Simulation summary

Pt2BrCl3 (010) (Cmc2_1, #36)
functional: r²SCAN
surface energy per unit area: 0.02 J/m^2

Zr3Os3GeP2 (P-62m), (11-20) surface
functional: r²SCAN
surface energy per unit area: 2.17 J/m^2

Sc2GeTe (R-3m), (10-17) surface
functional: r²SCAN
surface energy per unit area: 0.79 J/m^2

NaY2Al7C7 (10-11) (R3m, #160)
functional: r²SCAN
remark: may be polar
surface energy per unit area: 1.74 J/m^2